Computed values

When a neutral Ga vacancy (next to 2 S and 2 Se) in GaSeS in P1 (36-atom cell, from the pure elements) is calculated with vdW-DF2 (remark: doubtful: it includes the strain energy of another functional's geometry), the defect formation enthalpy ΔHf is 1.5 eV. When a neutral vacant Pd site (Va_{Pd}) in BaLaPd2As2 in No. 164 (24-atom supercell, referenced to the pure elements) is calculated with MS-B86bl (remark: doubtful: it includes the strain energy of another functional's geometry), the defect formation enthalpy ΔHf is 1.1 eV. When the neutral F interstitial (F_{i}) in BSiPN4 in No. 146 (49-atom supercell, referenced to the pure elements) is calculated with SevenNet-l3i5 (machine-learned potential), the defect formation enthalpy ΔHf is -2.0 eV. We ran DFT-PBEsol on a neutral Ga vacancy (site 3 of 3) in Ga6Al2As7Sb in Pmm2 (32-atom cell, from the pure elements) and found that its defect formation enthalpy ΔHf is 2.8 eV.